First-principles data

[r2SCAN+SOC] Pd4Se (P-421c), under biaxial strain of -3% in the (001) plane: mean atomic volume = 16 A^3/atom
[HSE06] InTi2N MAX phase: density of electronic states g(E) within roughly 0.2 eV on either side of the Fermi level = 0.385 states/eV per atom
[HSE06] NiRhLaCa (Amm2): computed energy band gap = 0.0 eV
[MACE-MPA-0 (machine-learned potential)] LiPr2S3H (Immm): bulk modulus B0 = 77 GPa